Simulation summary

We ran HSE06@PBE on HfSi3O8 [P2/m, #10] and found that its calculated smallest direct gap is 3.654 eV.
When SrBaZr2O6 [P4/mmm] is calculated with HSE06@PBE, the calculated smallest direct gap is 5.443 eV.
We ran PBEsol on LuYAl2O6 [P4/mmm] (on the lattice of LaYAl2O6) and found that its calculated smallest direct gap is 3.466 eV.
When InGa2B2N5 [I-4m2, #119] is calculated with PBE0, the calculated smallest direct gap is 3.671 eV.
When YAl3N4 [C2/m, #12] is calculated with LDA, the calculated smallest direct gap is 2.122 eV.
When GeHfO4 [Cmmm, #65] (-0.8% axial strain in the [001] direction) is calculated with HSE06@PBE, the calculated smallest direct gap is 3.209 eV.
When fluoroperovskite TlCaF3 (fixed CsCaF3 cell) is calculated with PBE0@PBE, the calculated smallest direct gap is 6.646 eV.
When PbSi5C6 [P3m1, #156] is calculated with PBE0@PBE, the calculated smallest direct gap is 2.628 eV.